| crystal | symmetry | system | method | remark | result | observed |
|---|---|---|---|---|---|---|
| YLaGeI$_2$ | R3m | nanosheet, 2 layers thick | revPBE | doubtful | ionization energy 4.7 eV | - |
| Sn$_5$Si$_3$Ge$_2$ | R3m | - | PET-OMat-S (machine-learned potential) | - | bulk modulus 45 GPa | - |
| CsRbBr2 | P4/mmm | - | SevenNet-l3i5 (machine-learned potential) | - | volume 40 Å³ per atom | - |
| Si2C | C2221 | (010) surface, 11.0 Å film | BLYP | doubtful: it includes the strain energy of another functional's geometry | surface energy 0.8 J/m² | - |
| Mo$_3$WO$_{12}$ | Amm2 | nanosheet, 1 layer thick | rev-vdW-DF2 | doubtful: the gap is so narrow that the bands may be crossed or inverted | calculated band gap 0.1 eV | - |
| GaIn$_3$Se$_4$ | P3m1 | neutral indium antisite on the gallium site ($\mathrm{In_{Ga}}$) (site 2 of 2), 48-atom supercell, referenced to the pure elements | DFT-LDA | doubtful: it includes the strain energy of another functional's geometry | formation energy -0.1 eV | - |
| NbVTa$_2$O$_{10}$ | Amm2 | - | SCAN | - | calculated band gap 2.2 eV | - |
| Ni | Fm-3m | (311) surface, 8.3 Å film | MEAM (force field) | - | surface energy 2.0 J/m² | Ni (Fm-3m): mean surface energy = 2.385 J/m² (high temperature, printed temperature unit doubtful) |
| Cu$_4$RbS$_3$ | P4/mmm | neutral rubidium vacancy defect ($\mathrm{Vac_{Rb}}$), 32-atom supercell, referenced to the pure elements | MACE-MPA-0 (machine-learned potential) | - | formation energy 2.0 eV | - |
| MgCdCl4 | - | sheet | DFT-LDA | - | electron affinity 4.0 eV | - |
| Cd$_2$Mg$_4$SSe$_2$Te$_3$ | Cm | - | GLLB-SC | - | electron effective mass 0.25 electron masses | - |
| Na3OCl | Pm-3m | neutral Li interstitial, 40-atom cell, from the pure elements | vdW-DF-C09 | doubtful: it includes the strain energy of another functional's geometry | formation energy 1.9 eV | - |
| CuBiSeO | P4/nmm | - | DFT (PBE) | - | formation energy -0.7 eV per atom | - |
| IrCoSi2 | P21 | - | DFT (PBE) | doubtful: it includes the strain energy of another functional's geometry | formation energy -0.5 eV per atom | - |
| ZnTe | P6$_3$mc | (10-10) surface plane, 8.7 Å slab | DFT (PBEsol) | - | ionization energy 4.4 eV | ZnTe (cubic): ionisation energy = 5.76 eV (298 K, photoelectric threshold) |
| TiHfN$_2$ | P-6m2 | - | DFT (PBE) | - | density of states within about 0.2 eV of the Fermi level 0.276 states/eV per atom; mean Fermi velocity 4.834 10⁵ m/s; shear modulus (Hill average) 148.5 GPa; Young's modulus (Hill average) 374.4 GPa; elastic constant C11 513.4 GPa; elastic constant C12 147.8 GPa | - |